DFT results

AlP in P4₂/mnm, tetragonal by GW (G0W0@PBE) => calculated energy band gap 2.55 eV; vs observed: AlP (F-43m): band gap = 2.49 eV (300 K, indirect)
Pb₂NiN₂ in Fmmm, orthorhombic by SevenNet-l3i5 (machine-learned potential) => highest Γ-point phonon frequency of the simulation cell 683.4 cm^-1
ZnGaAsS in R3m, rhombohedral by DFT (LDA) => average volume per atom 20.5 Å^3/atom
SnGeC₆ in P3m1, trigonal by DFT (PBEsol) => lowest optical-branch frequency at the BZ center (negative for an imaginary mode) 91.89 cm^-1
Zr₂RuZn in P4/mmm, tetragonal by DFT (LDA) => heat of formation -0.45 eV per atom
AlInSSe₂ in Cc, monoclinic by DFT (r2SCAN) => conduction-band effective mass 0.24 m_e
Zr₂VMo in R3̄m, rhombohedral by DFT (r2SCAN) => average volume per atom 18.9 Å^3/atom
ZrPd₂Au in I4/mmm, tetragonal, at 20 gigapascals by DFT (r2SCAN) => relative volume change -8.582 %
Cd₃SSe₂ in Cc, monoclinic by hybrid DFT (HSE06) => average volume per atom 27.8 Å^3/atom
CdHg₄SSeTe₃ in Cm, monoclinic by r2SCAN+D3(BJ)-ATM => average volume per atom 31.6 Å^3/atom
NiCo2Ga3 in P4/mmm by hybrid DFT (HSE06) => lowest optical-branch frequency at the BZ center (negative for an imaginary mode) 110.0 cm^-1
Pt₂InF₈ in C2/m, monoclinic by vdW-DF-cx (remark: doubtful: it includes the strain energy of another functional's geometry) => heat of formation -1.61 eV per atom